{"formula": "the gas-phase dissociative electron attachment e⁻ + C2H3F → CH2=CF + H⁻", "case": "parent molecule: fluoroethylene", "xc": "r2SCAN-D4//ωB97X-D3(BJ)", "remark": "not checked against measurements", "reaction threshold energy from thermochemistry at 0 K [eV]": 3.86}